First-principles data

amorphous Si₃N₄ network, reaction Si-N + NH3 → Si-NH2 + H-N of one molecule with one Si-N bond, in the product state for one representative 1.74 Å Si–N bond, attacked Si initially coordinated by 4 N, leaving N by 3 Si at 109° and 130° to that bond by r²SCAN+rVV10 (remark: a learned potential made the glass; other bonds change too; the attacked bond doesn't fully break) => d(Si–N) between the attacked and leaving atoms 1.88 angstrom, distance of the molecule's nitrogen atom from the attacked silicon atom 1.95 angstrom, N(molecule)–H(transferred) distance 3.47 angstrom, distance between the leaving N and the transferred H 1.05 angstrom
hydrogenated amorphous silicon carbonitride (SiCN:H) with 39% H (modelled as Si36N22C28H54), reaction Si-N + H2O → Si-OH + H-N of one molecule with one Si-N bond, at one 1.72 Å bond picked as typical, with the attacked Si bonded to 3 N and 1 C, and the leaving N to 1 H and 2 Si at angles of 118° and 128° to the bond, at the transition state by r²SCAN+rVV10 (remark: the glass is a bond-switching model; other bonds change too; leaves out any barrier to the bond's final parting) => d(Si–N) between the attacked and leaving atoms 1.86 angstrom, distance of the molecule's oxygen atom from the attacked silicon atom 2.62 angstrom, O(molecule)–H(transferred) distance 1.87 angstrom, distance between the leaving N and the transferred H 1.04 angstrom
amorphous SiOCN (hydrogen content 11 at.%, cell composition Si₄₀O₄₀N₁₈C₁₀H₁₄), reaction Si-N + H2O → Si-OH + H-N of one molecule with one Si-N bond, at one 1.68 Å bond picked for a low transition state, with the attacked Si bonded to 3 O and 1 N, and the leaving N to 1 H and 2 Si at angles of 118° and 125° to the bond, in the product by r²SCAN+rVV10 (remark: the glass is a bond-switching model; the attacked bond doesn't fully break) => d(Si–N) between the attacked and leaving atoms 1.95 angstrom, distance of the molecule's oxygen atom from the attacked silicon atom 1.66 angstrom, O(molecule)–H(transferred) distance 2.21 angstrom, distance between the leaving N and the transferred H 1.02 angstrom
Si₅₂N₅₆H₁₆ supercell representing Si-rich amorphous SiN:H with 13 at% H, reaction Si-N + HF → Si-F + H-N of one molecule with one Si-N bond, at one 1.79 Å bond picked for a low product, with the attacked Si bonded to 3 N and 1 Si, and the leaving N to 3 Si at angles of 111° and 128° to the bond, in the product by r²SCAN+rVV10 (remark: the glass is a bond-switching model) => d(Si–N) between the attacked and leaving atoms 2.54 angstrom, distance of the molecule's fluorine atom from the attacked silicon atom 1.65 angstrom, F(molecule)–H(transferred) distance 2.75 angstrom, distance between the leaving N and the transferred H 1.02 angstrom
a-SiCN:H with 21 at.% H (modeled as Si₄₆N₃₂C₂₆H₂₈), reaction Si-N + H2O → Si-OH + H-N of one molecule with one Si-N bond, at one 1.81 Å bond picked as typical, with the attacked Si bonded to 3 N and 1 C, and the leaving N to 3 Si at angles of 113° and 121° to the bond, in the product by r²SCAN+rVV10 (remark: the glass is a bond-switching model; other bonds change too) => d(Si–N) between the attacked and leaving atoms 2.67 angstrom, distance of the molecule's oxygen atom from the attacked silicon atom 1.71 angstrom, O(molecule)–H(transferred) distance 1.98 angstrom, distance between the leaving N and the transferred H 1.02 angstrom
amorphous Hf₂Si₂O₅N₂ network, reaction Si-N + H2O → Si-OH + H-N of one molecule with one Si-N bond, at one 1.7 Å bond picked as typical, with the attacked Si bonded to 2 O and 2 N, and the leaving N to 3 Si at angles of 122° and 123° to the bond, at the transition state by r²SCAN+rVV10 (remark: a learned potential made the glass; other bonds change too; the highest of 2 saddles; the attacked bond doesn't fully break; a higher saddle may lie on the way) => d(Si–N) between the attacked and leaving atoms 1.80 angstrom, distance of the molecule's oxygen atom from the attacked silicon atom 2.21 angstrom, O(molecule)–H(transferred) distance 1.81 angstrom, distance between the leaving N and the transferred H 1.06 angstrom
amorphous Si₂N₂O network, reaction Si-N + HBr → Si-Br + H-N of one molecule with one Si-N bond, at one 1.75 Å bond picked as typical, with the attacked Si bonded to 2 O and 2 N, and the leaving N to 3 Si at angles of 131° and 132° to the bond, with the molecule beside it, before it reacts by r²SCAN+rVV10 (remark: a learned potential made the glass) => d(Si–N) between the attacked and leaving atoms 1.76 angstrom, distance of the molecule's bromine atom from the attacked silicon atom 3.32 angstrom, Br(molecule)–H(transferred) distance 1.43 angstrom, distance between the leaving N and the transferred H 2.63 angstrom
amorphous SiBCN (hydrogen content 8 at.%, cell composition Si₂₈B₂₄N₅₄C₈H₁₀), reaction Si-N + H2 → Si-H + H-N of one molecule with one Si-N bond, at one 1.75 Å bond picked as typical, with the attacked Si bonded to 4 N, and the leaving N to 1 B and 2 Si at angles of 109° and 129° to the bond, in the product by r²SCAN+rVV10 (remark: the glass is a bond-switching model; other bonds change too; the attacked bond doesn't fully break) => d(Si–N) between the attacked and leaving atoms 1.93 angstrom, Si–H distance (attacked atom to the molecule's attacking atom) 1.62 angstrom, distance between the molecule's attacking and transferred hydrogen atoms 3.01 angstrom, distance between the leaving N and the transferred H 1.04 angstrom
amorphous SiN:H containing 20 at.% hydrogen (modeled as Si₄₄N₆₂H₂₆), reaction Si-N + H2S → Si-SH + H-N of one molecule with one Si-N bond, at one 1.77 Å bond picked as typical, with the attacked Si bonded to 1 H and 3 N, and the leaving N to 3 Si at angles of 106° and 126° to the bond, with the molecule beside it, before it reacts by r²SCAN+rVV10 (remark: the glass is a bond-switching model) => d(Si–N) between the attacked and leaving atoms 1.78 angstrom, distance of the molecule's sulfur atom from the attacked silicon atom 3.93 angstrom, S(molecule)–H(transferred) distance 1.34 angstrom, distance between the leaving N and the transferred H 2.60 angstrom
amorphous Si4O5N2, reaction Si-N + H2O → Si-OH + H-N of one molecule with one Si-N bond, at one 1.73 Å bond picked as typical, with the attacked Si bonded to 2 O and 2 N, and the leaving N to 3 Si at angles of 131° and 131° to the bond, at the transition state by r²SCAN+rVV10 (remark: a learned potential made the glass; the attacked bond doesn't fully break; a higher saddle may lie on the way) => d(Si–N) between the attacked and leaving atoms 1.89 angstrom, distance of the molecule's oxygen atom from the attacked silicon atom 1.87 angstrom, O(molecule)–H(transferred) distance 1.48 angstrom, distance between the leaving N and the transferred H 1.11 angstrom